First-principles data

compound & functional & remark & valence offset (film less substrate) [eV] & conduction offset (film less substrate) [eV] \\
\hline
rhombohedral TlBiS$_2$(10$\bar{1}$4)/rhombohedral RbLuS$_2$(10$\bar{1}$4) heterointerface & r²SCAN+rVV10 with HSE06 band edges & - & 1.19 & -1.65 \\
trigonal BaMg$_2$As$_2$(0001)/cubic Si(100) heterointerface, coincidence cell 4 & r²SCAN+rVV10 with HSE06 band edges & - & -0.427 & 0.0304 \\
R-3m KErS2(0001) on Pmn21 AgCd2GaS4(010) & r²SCAN+rVV10 with HSE06 band edges & 4f levels left out & 1.98 & 2.96 \\
tetragonal AlInP$_2$(112) [zincblende (110)]/trigonal SrZn$_2$As$_2$(10$\bar{1}$1) heterointerface & r²SCAN+rVV10 with HSE06 band edges & - & -0.901 & 0.198 \\